Simulation summary

Within LDA, AuAg2In3 (Amm2) is found to have a length of lattice vector a of 4.406 Å, a lattice parameter b of 3.277 Å, a lattice parameter c of 16.08 Å, a mass density of 10.83 g/cm^3 and an average nearest-neighbor distance ⟨dNN⟩ of 2.849 Å.

InCuF4 (Cmmm, orthorhombic) was studied in PBE+U, where its calculated energy band gap equals 0.00 eV.